DFT results

## molybdenum (Im-3m), randomly placed Cu atoms on Mo sites, N_defects/N_sites = 12.0/100, static ions, directional average
PBEsol + Kubo-Greenwood results
residual resistivity: 56.1 μΩ cm
residual resistivity per defect concentration: 4.7 μΩ cm per % of sites

## iridium (Fm-3m), randomly placed Sn atoms on Ir sites, N_defects/N_sites = 5.8/100, static ions, directional average
PBEsol + Kubo-Greenwood results
residual resistivity: 26.3 μΩ cm
residual resistivity per defect concentration: 4.6 μΩ cm per % of sites

## scandium trialuminide (Pm-3m), randomly placed Si atoms on Al sites, Al-site fraction 16%, overall site fraction 12.0/100, no phonons, direction-averaged
PBEsol + Kubo-Greenwood results
residual resistivity: 20.2 μΩ cm
residual resistivity per defect concentration: 1.7 μΩ cm per % of sites

## nickel monosilicide (Pnma), randomly placed Ag atoms on Ni sites, Ni-site fraction 24%, overall site fraction 12.0/100, no phonons, direction-averaged
LDA + Kubo-Greenwood on PBEsol geometries results
remark: the extrapolation to zero broadening is over 20% unsure
residual resistivity: 20.2 μΩ cm
residual resistivity per defect concentration: 1.7 μΩ cm per % of sites